With r2SCAN+rVV10, we obtain for Ge(OMe)4 adsorbed on bare Cu(111) (coverage 1.14 per nm², intact) (remark: at best metastable, as a reacted form is lower in r2SCAN+rVV10) a closest bonding distance of adsorbate Ge to surface Cu of 2.35 angstrom, a closest bonding distance of adsorbate O to surface Cu of 1.99 angstrom, a largest change in d(Ge–O) from the free to the adsorbed molecule of 0.298 angstrom, a largest change in d(C–H) from the free to the adsorbed molecule of 0.021 angstrom and a largest change in d(C–O) from the free to the adsorbed molecule of -0.020 angstrom.